(0001) surface of β-Si$_{3}$N$_{4}$ bearing 6.0 NH$_{2}$ and 6.0 NH per square nanometer, band of the antisymmetric N-H stretch of weakly hydrogen-bonded NH2 bonded to Hf and Si (2 modes per cell) at the reacting site after the step N-HfCl3* + N2H4 → N-HfCl2(NHNH2)* + HCl (earlier: HfCl4 binds at N-H and loses Cl as HCl), 1.5 nm² cell
functional: DFT-PBEsol
remark: the product may have lower forms
mean bond length ⟨r⟩ of the stretching bonds: 1.025 Å

Ta(CH$_{3}$)$_{3}$Cl$_{2}$* → Ta(CH$_{2}$)(CH$_{3}$)$_{2}$Cl$_{2}$* + H* step on TaSi$_{2}$(10-12) with Si termination and 13.8 H per nm² preadsorbed, 1.53 nm² cell
functional: r2SCAN+rVV10//rev-vdW-DF2
remark: the same calculation in rev-vdW-DF2 missed its lab check on clean surfaces' barriers; the surface itself rearranges
forward barrier E$_{a}$,fwd, referenced to the adsorbed reactant: 1.89 eV
E$_{TS}$ − E(gas-phase reactant): 1.27 eV

amorphous-phase Zn$_{2}$SiO$_{4}$, reaction Zn-O + HF → Zn-F + H-O of one molecule with one Zn-O bond, at one 2.03 Å bond picked for a low product, with the attacked Zn bonded to 4 O, and the leaving O to 1 Si and 2 Zn at angles of 91° and 139° to the bond
functional: PBE0-D3(BJ) on r2SCAN+rVV10 geometries
remark: a learned potential made the glass
calculated zone-center band gap of the bare supercell before adding the molecule: 4.85 eV

Ru2Al3 [I4/mmm], Nb migration by the vacancy mechanism, starting from Nb on Ru's site and a vacancy of Ru, whose lowest pair has Nb moved to Al's site
functional: DFT-r2SCAN
remark: not checked against measurements; an upper bound; activation energies built on it missed their lab check
migration barrier within the (001) plane: 3.10 eV
E$_{m}$ (3D), upper bound: 8.43 eV
highest transition-state energy among the impurity hops, referenced to the ground-state impurity–vacancy complex: 2.01 eV

2H-AlN, $\mathrm{Hf_{Al}}$–$\mathrm{Si_{Al}}$, charge -1, spin 1/2, about Cs symmetry, nucleus: N with 1 Si at 1.87 Å and 3 Al at 1.90 to 1.92 Å, 3.95 Å from the atom with the most spin, mean of 2 alike
functional: DD-PBE0 on HSE06 geometries
isotropic hyperfine parameter A$_{iso}$ of ¹⁴N: 12.2 MHz
¹⁴N anisotropic hyperfine constant b (A∥ = a + 2b): 1.10 MHz
¹⁴N NQCC: 1.02 MHz
spin-up minus spin-down electron count in the atom's Voronoi cell: 0.024 electrons

thermal ALD of Ru on Ru(10-11) using Ru(chd)(CO)$_{3}$ and NH$_{3}$, doses: 10 Pa for 2 s then 100 Pa for 10 s, with 5 s purges, chd: 1,3-cyclohexadiene
functional: a mean-field microkinetic model on optB88-vdW//rev-vdW-DF2 (worse than guessing on published processes)
remark: this model missed its lab check; the precursor already loosens a ligand as it lands; the model has no sink for the precursor's carbon, so any that stays limits growth; unlimited, CVD-like growth from an endless supply of gas, with solid C favoured
net Ru growth per cycle at 100 °C: 4.1 atoms/nm²
net Ru growth per cycle at 200 °C: 2900 atoms/nm²
net Ru growth per cycle at 300 °C: 110000 atoms/nm²
net Ru growth per cycle at 400 °C: 86000 atoms/nm²

*Al(CH3)3 + *RuCl2(CO)3 → *Al(CH3)3Cl + *RuCl(CO)3 on the mixed Al/Ru-terminated RuAl(110) surface
functional: r2SCAN+rVV10//rev-vdW-DF2
remark: the same calculation in rev-vdW-DF2 missed its lab check; the energy of spin polarization is rev-vdW-DF2's; only an estimate, as no saddle converged; the slab's lower magnetic state isn't used
barrier height from the separately adsorbed reactants: 4.62 eV

3C-CSi, $\mathrm{P_{Si}}$–$\mathrm{V_{Si}}$, 3C polytype, charge 0, spin 3/2, about Cs symmetry
functional: PBEsol on HSE06 geometries
remark: such values missed their lab check; not corrected for spin contamination; values under 150 MHz may be the supercell's
electron spin dipole-dipole part of the fine-structure parameter D: 366 MHz
magnitude of the zero-field splitting parameter E (spin-spin contribution only): 4 MHz

O_i near the a-Al$_{2}$O$_{3}$/a-SiO$_{2}$ interface, 2.0 Å into the amorphous Al2O3 from interface 1, bonded to 1 Al + 1 O at charge +1, bonded to 3 Al at charge -2
functional: HISS
remark: one site in one model; includes a wider rearrangement of the stack; not converged with the cell's size; the same calculation in HSE06 missed its lab check
Fermi level above the amorphous Al$_{2}$O$_{3}$ VBM at which charge states +1 and 0 have equal formation energy: 1.27 eV

AsIn [F-43m], under a constant hydrostatic pressure of 4 GPa, in shear on (111) along [11-2], other stresses relaxed, stress and strain counted from the hydrostatic state
functional: DFT-r2SCAN
Cauchy shear stress τ under 21% shear deformation: 2.75 GPa
Cauchy shear stress τ under 24.5% shear deformation: 2.92 GPa
Cauchy shear stress τ under 28% shear deformation: 3.04 GPa
Cauchy shear stress τ under 31.5% shear deformation: 3.07 GPa
Cauchy shear stress τ under 35% shear deformation: 3.01 GPa
Cauchy shear stress τ under 38.5% shear deformation: 2.89 GPa

B3 AlAs, $\mathrm{Be_{Al}}$–$\mathrm{O_{As}}$, charge 0, atom: Be with 3 As at 2.21 Å, part of the defect
functional: r2SCAN ΔSCF
remark: such values missed their lab check, which had only other elements; one k-point can split like atoms by about 0.3 eV
Be 1s core-level shift with respect to Be_Al in the -1 charge state: 0.79 eV

SiF$_{4}$ adsorbed on the bare (0001) facet of Ti, coverage 0.84 per nm², reacted: split into SiF3 (on Ti) and F (on Ti), 1 Si-F bond opened
functional: rev-vdW-DF2
remark: the same calculation in r2SCAN+rVV10 missed its lab check; the program warned about an electronic state; other products may be lower
ΔE$_{ads}$, reactive, from the gas phase (exothermic < 0): -3.12 eV